DFT results

Within harmonic transition-state theory on RPBE//rev-vdW-DF2, the reaction CHC(O)CHC(O)O* + O* → CC(O)CHC(O)O* + OH* on Rh(100) is found to have a log10 of the forward rate constant in site⁻¹ s⁻¹ at 200 °C and unit coverages of 2.1, a log10 of the forward rate constant in site⁻¹ s⁻¹ at 300 °C and unit coverages of 4.0, a log10 of the forward rate constant in site⁻¹ s⁻¹ at 400 °C and unit coverages of 5.3 and a log10 of the reverse rate constant in s⁻¹ at 300 °C, per site at unit coverages of 0.1.

Within rev-vdW-DF2//r²SCAN+rVV10, the etch step *Ga + *AsH2 + HBr(g) → *Ga-Br + AsH3(g) (HBr turning AsH2 into AsH3; once the site has reacted with 2 HBr) on clean (110) facet of GaAs (lateral cell size: 1.35 nm²) (remark: not checked against measurements; a better way to the gas may need less) is found to have a desorption energy of the gas-phase product of 0.84 eV.

Within DFT-HSE06, an As vacancy near the HfO$_{2}$/Ga-terminated GaAs(001) interface (7.6 Å into the GaAs from interface 1, the upper cation-terminated (001) face of GaAs against HfO2, at a site bonded to 4 Ga, Fermi level at the VBM of GaAs, against grey As) (remark: one site in one model; not checked against measurements) is found to have a defect formation energy in charge state +3 of 3.33 eV, a defect formation energy in charge state +2 of 3.32 eV, a defect formation energy in charge state +1 of 2.87 eV, a defect formation energy in charge state 0 of 3.55 eV and a defect formation energy in charge state -1 of 4.08 eV.

The etch step Cl2(g) → Cl (on 1 As) + Cl (on 1 Ga) (Cl2 breaking its Cl-Cl bond) on clean (110) facet of In$_{0.5}$Ga$_{0.5}$As (lateral cell size: 1.46 nm²) was studied in r²SCAN+rVV10 (remark: the alloy is an ordered stand-in; charges from the smooth valence density), where its Bader charge of the reacting In atom at the transition state equals 0.72 e and its Bader charge of the reacting Ga atom at the transition state equals 0.80 e.

An O atom (bonded to 1 In, 1 Ga and 2 Zn; 3.94 Å from the defect) at two interstitial H from a split H2 (charge 0; as one H on metal and a hydroxyl; the metals nearest to either H are Zn at 1.6 Å, In at 2.7 Å, In at 2.8 Å, Zn at 2.8 Å and In at 3.1 Å) in In-Ga-Zn oxide (amorphous, 2:1:2 metal atomic ratio) was studied in DFT-r2SCAN (remark: such values missed their lab check; a learned potential made the glass; the sign means little, as η is near 1), where its NQCC C_Q for ¹⁷O equals 2.86 MHz and its quadrupolar asymmetry equals 0.92.

The etch step (*C)3CH + NF2(g) → (*C)3C• + NHF2(g) (NF2• taking H) on diamond(111) with one H on each top C atom (lateral cell size: 0.88 nm²) was studied in r²SCAN+rVV10 (remark: charges from the smooth valence density), where its Bader charge of the reacting C atom at the transition state equals -0.14 e, its Bader charge of the reacting H atom at the transition state equals 0.34 e and its Bader charge of the reacting N atom at the transition state equals 0.29 e.

A Si atom (in Cl3Si; bonded to 3 Cl, and to O of the surface) of the adsorbed product of the step SiCl4 → SiCl3* + Cl* on bare m-HfO$_{2}$($\bar{1}$11) surface (surface coverage 0.76 nm⁻²) was studied in r²SCAN ΔSCF on r²SCAN+rVV10 geometries (remark: its lab check passed, but had no case like this; the product may have lower forms), where its Si 2p3/2 core-level binding energy (CLBE, from the surface's pre-adsorption vacuum level, aligned to one measured peak) equals 108.82 eV.

Within DD-RSH-CAM, Li substituting for Zn in cubic ordered Mg$_{0.25}$Zn$_{0.75}$Se in #215 (chemically ordered alloy) is found to have a nearest-neighbour Li–Se distance, charge state +1 of 2.36 Å, a Δr(Li) from the lattice site, q = +1 of 0.53 Å, a nearest-neighbour Li–Se distance, charge state -1 of 2.48 Å and a Δr(Li) from the lattice site, q = -1 of 0.01 Å.

Within DFT-r2SCAN, the B-O pair (B$_{Ga}$–O$_{N}$) in GaN (gallium(III) nitride) (charge +1, Cs symmetry, local vibrational mode: the 8th highest of 10, in a phonon gap) (remark: its lab check passed, but had no case like this) is found to have a Δω$_{harm}$ (¹¹B→¹⁰B at defect B) of 5.4 1/cm.

The 8 Ga atoms in In-Ga-Zn oxide (amorphous, 5:1:3 metal atomic ratio) (non-defective cell, melt-quench realization 5) was studied in DFT-r2SCAN (remark: not checked against measurements; a learned potential made the glass), where its one-sigma scatter of initial-state 1s BE shifts among Ga atoms equals 0.29 eV, its lowest initial-state Ga 1s core-level shift (CLS) with respect to the mean binding energy equals -0.42 eV and its ΔBE_max(Ga 1s) (initial-state approximation, referenced to the site average) equals 0.48 eV.

SiH2I2 adsorbed on 4H-SiC(0001), with one H on each top Si atom (coverage 1.02 per nm², intact) was studied in r²SCAN+rVV10, where its Bader charge on the adsorbate (net, positive for electron loss) equals 0.01 e and its ΔE$_{vac}$ on adsorption equals -0.04 eV.

an O vacancy near the interface of amorphous HfO2 on amorphous SiO2 (model 2) (1.2 Å into the amorphous SiO2 from interface 1, total charge 0, reaction: Si-Si + HF → Si-F + H-Si) was studied in DFT-HSE06 (remark: one path at one site in one model; an end point may not be fully relaxed; may include a change elsewhere in the stack; not checked against measurements), where its apparent reaction barrier measured from the isolated neutral site and gaseous HF equals 1.50 eV.

Within r²SCAN+rVV10, the band of the bend of NH bonded to Al and Hf (mixed with the bend of NH bonded to three Al; the higher in wavenumber of 2 such; one mode per cell) at the reacting site before the step N-H* + N-Hf(NH2)3* → (N)2Hf(NH2)2* + NH3 (earlier: HfCl4 binds at N-H and loses Cl as HCl, then NH3 replaces the grafted group's Cl with NH2, releasing HCl (three times)) on AlN(10$\bar{1}$0) with 1 ML NH$_{2}$ atop surface Al and 1 ML H atop surface N (one per site) (slab model with a cell area of 0.9 nm²) is found to have a relative contribution of the named vibration to the band of 35 %.

the reaction HfH(cyclo[CCHCHCHCH])CpCl* → HfH(cyclo[CCHCHCHCH])(Cp)* + Cl* on Hf/N-terminated HfN(100) was studied in RPBE//rev-vdW-DF2, where its activation barrier relative to the adsorbed reactant equals 0.30 eV.

Within r²SCAN+rVV10, the reaction Si-C + HCl → Si-Cl + H-C of one molecule with one Si-C bond in amorphous SiOCN (hydrogen content 11 at.%, cell composition Si$_{40}$O$_{40}$N$_{18}$C$_{10}$H$_{14}$) (at one 1.88 Å bond picked as typical, with the attacked Si bonded to 2 O, 1 N and 1 C, and the leaving C to 4 Si at angles of 105°, 111° and 122° to the bond, in the product) (remark: the glass is a bond-switching model) is found to have a Bader charge on Si at the site of attack of 3.11 e, a Bader charge q(C) of the leaving atom of -2.13 e, a net Bader charge on the reacting molecule's Cl of -0.74 e and a transferred-H Bader charge of 0.07 e.

Within r²SCAN+rVV10, the ligand transfer F* + AlCl(CH3)2 → CH3* + AlFCl(CH3), which hands CH3 to a top La atom (originally bonded to 9 F; already with 1 CH3 in place of as many F) on (0001) LaF$_{3}$ (in-plane supercell area: 1.33 nm2) is found to have a Bader charge of the reacting La atom at the transition state of 2.28 e, a Bader charge of the reacting F atom at the transition state of -0.88 e, a Bader charge of the reacting Al atom at the transition state of 2.44 e and a Bader charge of the reacting C atom at the transition state of -0.51 e.

Within DFT-r2SCAN, a Zn atom (bonded to 4 O; 3.31 Å from the defect) at an O vacancy (charge +2; the missing O was bonded to 1 In and 4 Zn; nearest metals Zn at 2.0 Å, Zn at 2.1 Å, Zn at 2.3 Å, In at 2.4 Å and Zn at 3.0 Å) in amorphous In-Zn-O with In:Zn = 1:3 (remark: not checked against measurements; a learned potential made the glass; includes a lasting rearrangement of the glass; without the cell's charged background, about 0.2 eV higher per unit of positive charge; with the core hole its sign may differ) is found to have an initial-state Zn 1s binding energy relative to the average for zinc in the defect-free film of -0.11 eV and a Zn 1s binding energy shift in the initial-state approximation, relative to the same atom without the defect of 0.08 eV.

CH$_{3}$OH(ads) on Ir(111) with an initial acetylacetonate coverage of 3.1 per nm² (1.61 nm² cell, acac: acetylacetonate) was studied in optB88-vdW//rev-vdW-DF2 (remark: the same calculation in rev-vdW-DF2 missed its lab check on clean surfaces; the layer has a lower arrangement that the search missed; the search may have missed a lower arrangement of the layer; the clean surface's cell may differ in width; it binds differently on the clean surface), where its coverage-induced change in adsorption energy from the clean surface (positive if weaker) equals 0.21 eV.

gaseous Ti(NMe2)3(SMe) (name: tris(dimethylamido)(methanethiolato)titanium) was studied in ωB97X-D3(BJ), where its vibrational zero-point energy equals 7.800 eV.

the reaction Ru(EtCp)2* → Ru(EtCp)* + (EtCp)* on Ru(10-15) was studied in harmonic transition-state theory on RPBE//rev-vdW-DF2 (remark: an adsorbate's ring lies on the surface, and has nearly left its metal), where its log10 of the reverse rate constant in s⁻¹ at 300 °C, per site at unit coverages equals -9.2.

A Ga atom (bonded to 4 O; 2.86 Å from the defect) at an O vacancy (charge +2; the missing O was bonded to 3 In and 1 Ga; nearest metals Ga at 2.3 Å, In at 2.3 Å, In at 2.4 Å, In at 2.7 Å and Ga at 2.9 Å) in amorphous In-Ga-O with In:Ga = 1:2 was studied in DFT-r2SCAN (remark: such values missed their lab check; a learned potential made the glass), where its gallium-71 quadrupolar coupling C_Q equals 21.3 MHz and its quadrupolar asymmetry equals 0.63.

Within DFT (LDA), wurtzite GaN co-doped with Ca (4.17% of cation sites) and Sn (4.17% of cation sites) (cell and ions relaxed to zero stress, single Ga$_{44}$Ca$_{2}$Sn$_{2}$N$_{48}$ SQS cell) (remark: not checked against measurements) is found to have a longitudinal wave velocity along the c axis at constant electric displacement of 7.78 km/s.

The Ga-Cu pair (Ga$_{Al}$–Cu$_{i}$) in sapphire (aluminium oxide) (charge +3, spin 1, about C1 symmetry, nucleus: O with 4 Al at 1.91 to 2.12 Å and 1 Cu at 1.92 Å, 1.92 Å from the atom with the most spin, the higher in isotropic coupling's size of 2 such) was studied in r²SCAN on HSE06 geometries, where its nuclear quadrupole coupling constant of ¹⁷O equals -3.43 MHz and its spin-up minus spin-down electron count in the atom's Voronoi cell equals 0.162 electrons.

An O atom (bonded to 4 Hf at 2.06 to 2.56 Å; 1.1 Å from the defect's centre; 1.9 Å into the amorphous HfO2 from the SiO2/HfO2 interface nearest the channel's upper face) at an O vacancy (charge +2; 1.6 Å into the amorphous HfO2 from the SiO2/HfO2 interface nearest the channel's upper face) in a stack of HfO$_{2}$/SiO$_{2}$ (IL)/Si(001) was studied in DFT-HSE06 (remark: one small model of the interface; includes a wider rearrangement of the stack; atoms move off their sites; the defect has rebonded away from its first site), where its ground-state IAO charge of O equals -0.81 e.